Computed values

Compound	Space group	Functional	Result
Sr2Na2NiO2Se2	I4/mmm	DFT-PBEsol	elastic constant C13 34.61 GPa; elastic constant C33 94.58 GPa; elastic constant C44 33.72 GPa; Poisson's ratio (Hill average) 0.273; longitudinal speed of sound in a polycrystal 4.779 km/s; transverse speed of sound in a polycrystal 2.671 km/s
ordered AlAs0.75Sb0.25	P3m1	SG4	elastic constant C13 36.03 GPa; elastic constant C33 136.3 GPa; elastic constant C44 26.45 GPa; Poisson's ratio (Hill average) 0.288; Vickers hardness (empirical estimate) 5.037 GPa; longitudinal speed of sound in a polycrystal 5.363 km/s